r²SCAN gives Zr2NiGe2PS [P4/nmm] a shear modulus of elasticity of 92 GPa and an elastic modulus of 227 GPa.
r²SCAN predicts that NdRuSi2 [P21/m] has a shear modulus of elasticity of 67 GPa and an elastic modulus of 172 GPa.
r²SCAN gives CaPd3Ti4O12 [Im-3] a shear modulus of elasticity of 107 GPa and an elastic modulus of 279 GPa.
r²SCAN predicts that BaSiO3 [Pnma] has a shear modulus of elasticity of 37 GPa and an elastic modulus of 96 GPa.